Calculated properties

Compound  Symmetry  Case  Theory  Remark  Result
homogeneous gas reaction in which SiH3I and BH3 swap ligands to yield SiH4 and BH2I  -  -  ωB97M-V//ωB97X-D3(BJ)  not checked against measurements  enthalpy of activation at 298 K (singlet pathway, from separated reactants) 42.5 kJ/mol
β-phase Si3N4 (0001) surface with areal densities of 6.0 NH2/nm² and 6.0 NH/nm²  -  band of the bend of NH bonded to two Si (the lower in wavenumber of 2 such; 3 modes per cell) at the reacting site before the step N-H* + HfI4 → N-HfI3* + HI, A_cell = 1.5 nm²  DFT-PBEsol  not checked against measurements; rough, from few k-points  per-cell infrared absorption intensity summed over x and y in the surface plane 340 km/mol
low-density a-InGaZnO4 (ρ = 5.53 g/cm³)  -  O atom (bonded to 2 In, 1 Ga and 1 Zn; 2.95 Å from the defect) at an O vacancy with one H 2.7 Å away (charge -1; as H on metal; the missing O was bonded to 1 Ga and 2 Zn; the metals nearest to the vacant site are Ga at 1.4 Å, Zn at 1.8 Å, Ga at 2.9 Å, Zn at 3.4 Å and Ga at 3.7 Å)  DFT-r2SCAN  such values missed their lab check; a learned potential made the glass; metals trap two of the electrons, and in HSE06 such forms are almost never as stable as charge +1; the sign means little, as η is near 1  oxygen-17 quadrupolar coupling C_Q 3.55 MHz; η_Q 1
Mo(110) with no preadsorbed species  -  band of the C-H stretch of CH bonded to two C and two Mo (mixed with the antisymmetric C-H stretch of CH3 bonded to C; one mode per cell) at the reacting site after the step Pt(MeCp)Me3 → Pt(MeCp)Me2* + Me*, A_cell = 1.1 nm²  r²SCAN+rVV10  such values missed their lab check in r2SCAN+rVV10; other bonds also changed, which the equation doesn't show; the product may have lower forms  harmonic vibrational frequency 3081 1/cm; anharmonic wavenumber ν̃_anh (Morse approximation) 2946 1/cm; harmonic frequency with H replaced by D 2269 1/cm
fluorinated α-Al2O3(0001), with 15.3 bridging F per nm²  -  recoil ejection of O from the surface, kick 25° from the outward normal at a random open azimuth to the O atom, which has 4 O-Al bonds to the surface and lies 2.07 Å below the highest atom, 1.37 nm² cell at 0 K  RPBE on r²SCAN geometries  not checked against measurements  neutral O removal energy at frozen geometry 9.33 eV
bare (110)-oriented tungsten surface  -  N atom (in C8H24N4Ta; bonded to 2 C and Ta) of the adsorbed product of the step Ta(NMe2)5 → Ta(NMe2)4* + NMe2*, adsorbed at an areal density of 0.88/nm²  r²SCAN ΔSCF on r²SCAN+rVV10 geometries  not checked against measurements; the product may have lower forms  initial-state part of the N 1s shift (relative to N bonded to 2 C and Ta in gaseous Ta(NMe2)5, a mean over 5 such atoms, after adding the adsorbate-free surface's work function) 2.24 eV
Cu2O  Pn-3m  interstitial H, net spin 1 μB at charge 0 and 0 μB at charge -1, in a metastable form at charge 0  DD-r²SCAN  from an extrapolated curve; such values missed their lab check  lattice relaxation energy in charge state 0, starting from the relaxed structure of charge state -1 0.33 eV
excess argon atom in a-Ta4N5  -  mean over cells, most stable site half filled in equilibrium with ideal Ar gas  RPBE on rescaled r²SCAN geometries  not checked against measurements; a most stable site has a host atom moved to another place, and a lower one may have been missed; a cell of the glass isn't fully settled; a learned potential made the glass  decadic logarithm of the 25 °C gas pressure in bars 60.9; decadic logarithm of the 100 °C gas pressure in bars 50.0; decadic logarithm of the 400 °C gas pressure in bars 30.7
bare RuO2(110) surface  -  etch step *OH + *OH → *O + H2O(g) (H2O forming from OH and a neighbouring OH; once the site has reacted with 2 HBr), A = 1.18 nm² per surface cell  r²SCAN+rVV10  not checked against measurements; r2SCAN+rVV10's magnetism here may be an artefact; the initial surface may have a lower form  forward activation energy 2.30 eV; reverse barrier from the adsorbed products 1.25 eV
isolated Ag atom adsorbed at the B-type ledge of Ir(111) (triangular microfacet geometry)  -  -  r²SCAN+rVV10  the program warned about an electronic state  E_step − E_terrace (adatom at the lower step edge) -0.547 eV
chlorine transfer to the surface (RuCl4* → RuCl3* + Cl*) on Al-terminated RuAl(100) with an initial Al adatom density of 14.9 nm⁻²  -  lateral cell area: 1.07 nm²  rev-vdW-DF2  this method missed its lab check on clean surfaces' barriers; the saddle has no imaginary mode on a rigid slab; the layer is metastable; the saddle is mainly another motion than the bond's breaking  apparent activation barrier, referenced to the gas-phase reactant -5.70 eV; transition-state energy relative to that on the clean surface, both referenced to the gas phase 0.60 eV
wurtzite AlN alloyed with Mg and Si at 8.33% and 8.33% of the cation sites, respectively  -  (0001) film, +3% biaxial strain, one Al40Mg4Si4N48 SQS, lowest-barrier unconstrained switching path found, 48 f.u.  DFT-PBEsol  not checked against measurements  energy barrier for polarization reversal 69.3 meV per formula unit
an extra Ni atom in organosilicate glass (SiCOH) with one methyl group to each Si  -  charge +1, mean over cells  DD-PBE0 on r²SCAN geometries  not checked against measurements; the glass is a bond-switching model  E_m (10 Å, from lowest-energy site) 1.08 eV
cubic scandium trialuminide  Pm-3m, No. 221  random distribution of Ta on the Sc sublattice, 2.9 defects per 100 lattice sites, i.e. 12% of the Sc sublattice  DFT-PBEsol  -  r.m.s. atomic displacement √⟨u²⟩ relative to the lattice sites 0.02 Å; largest principal strain against the perfect crystal at equal volume, in any cell, uncertain by up to 2 points 0.1 %
wurtzite gallium nitride  -  Zn-on-Ga substitution next to a Fe-on-Ga substitution (Zn_Ga–Fe_Ga), charge 0, spin 2, about C1 symmetry, nucleus: N with 1 Fe at 1.95 Å and 3 Ga at 1.95 to 1.97 Å, 1.95 Å from the atom with the most spin  DFT-HSE06  -  nitrogen-14 hyperfine interaction tensor eigenvalue closest to zero 5.02 MHz; ¹⁴N principal hyperfine coupling constant (middle by magnitude) 6.13 MHz; ¹⁴N hyperfine A-tensor eigenvalue with the largest absolute value 10.0 MHz; part of the ¹⁴N hyperfine constant a_iso due to core-electron spin polarization -1.83 MHz
atomic I adsorbed on Rh(111) precovered with 2.5 Me-amd per nm²  -  1.57 nm² cell, Me-amd: N,N'-dimethylacetamidinate  RPBE//rev-vdW-DF2  the same calculation in rev-vdW-DF2 missed its lab check on clean surfaces; the clean surface's cell may differ in width  ΔE_ads relative to the clean surface (positive = weaker adsorption) 0.19 eV